{"compound": "CdZnS2", "space_group": "P-4m2", "method": "DFT-LDA", "volume [Å³ per atom]": 22}
{"compound": "ScBi2GaO6", "space_group": "R3", "system": "-0.5% uniaxial strain along [0001]", "method": "DFT (PBEsol)", "volume [Å³ per atom]": 13}
{"compound": "Pb₂ZrSnO₆", "space_group": "P4/mmm", "method": "DFT (PBEsol)", "volume [Å³ per atom]": 14}
{"compound": "Cs₂HgTiF₆", "space_group": "Fm3̄m", "system": "at 3 GPa", "method": "SevenNet-l3i5 (machine-learned potential)", "volume [Å³ per atom]": 21}